Formula; Symmetry; System; Functional; Remark; Electron effective mass m* [m_0]
K2O7Zn6; P4_2/mnm, tetragonal; -; mBJ; -; 0.40
Lu2CdSe4; Fd-3m; +1.5% biaxial strain in the (110) plane, other dimensions held; DFT-PBEsol; -; 0.13
Ge5N8Si; I-4, tetragonal; -; r2SCAN+D3(BJ); -; 0.26
Al4As2GaP3; Imm2, orthorhombic; +2% biaxial strain in the (001) plane; DFT-PBE; -; 0.38
Sc2O2Se; I-4m2; -; DFT (r2SCAN); -; 0.27
YScTaNbO8; P2; -1.2% uniaxial strain along [001]; DFT-PBEsol; -; 2.14
La4LuO12Sc3; P-1, triclinic; +1.5% shear strain between [010] and [100]; DFT-PBE; -; 1.38
zircon (O4SiZr); -; +0.5% biaxial strain in the (100) plane; DFT-PBE; doubtful; 3.14
CaO6SrZr2; P4/mmm, tetragonal; -; DFT-PBE; -; 0.52
HfGeSi4N8; R3m; -; TPSS; -; 0.33
CaCd2Cl8Mg; P2/m, monoclinic; +2.25% shear strain between [010] and [100]; optB88-vdW; -; 0.45
BN; Fmm2, orthorhombic; -; rev-vdW-DF2; -; 0.47